Compound  Space group  System  Functional  Remark  Result
orthorhombic iron tetraboride (010) surface  -  7.9 Å thick film  GGA-PBE  doubtful  density of states within about 0.2 eV of the Fermi energy 0.369 states/eV per atom
elemental ruthenium (0001) surface  -  10.7 Å thick film  LDA  -  density of states within about 0.2 eV of the Fermi energy 1.125 states/eV per atom
SnCuO2  P4mm  isolated sheet, 1-layer slab  PBE+D3(BJ)  doubtful  density of states within about 0.2 eV of the Fermi energy 0.249 states/eV per atom
rock-salt NbC  Fm-3m  (001) surface, 8.9 Å film  GGA-PBE  -  density of states within about 0.2 eV of the Fermi energy 0.393 states/eV per atom
Ta3S5Te  Cm  sheet, 1 layer  PBE+D3(BJ)  doubtful  density of states within about 0.2 eV of the Fermi energy 0.336 states/eV per atom
MnP-type PdSi  Pnma  (001) surface, 6.1 Å film  GGA-PBE  -  density of states within about 0.2 eV of the Fermi energy 0.447 states/eV per atom
Ru2Al3 (001) surface  I4/mmm  7.1 Å thick film  GGA-PBE  doubtful  density of states within about 0.2 eV of the Fermi energy 0.220 states/eV per atom
YNiC2  Amm2  -  r²SCAN  -  density of states within about 0.2 eV of the Fermi energy 0.282 states/eV per atom; average electron speed at the Fermi level 3.925 10⁵ m/s